According to DFT (r2SCAN), K4Pb2S2TeSe in Pm has a mean bond length at the Se site for 2-fold coordination of 2.896 angstrom and a mean bond length at the Te site for 2-fold coordination of 3.073 angstrom.
At the hybrid DFT (HSE06) level, Ge3Se5O in P1 shows a mean bond length at the Se site for 2-fold coordination of 2.381 angstrom.
According to DFT (r2SCAN), Ga2SbTe3Se in Cm has a mean bond length at the Se site for 2-fold coordination of 2.433 angstrom and a mean bond length at the Te site for 2-fold coordination of 2.651 angstrom.
At the DFT (r2SCAN) level, Ga2SeTe2 in Cc shows a mean bond length at the Se site for 2-fold coordination of 2.354 angstrom.
At the DFT (r2SCAN) level, Ga2SbTe2Se2 in Cm shows a mean bond length at the Se site for 2-fold coordination of 2.433 angstrom and a mean bond length at the Te site for 2-fold coordination of 2.646 angstrom.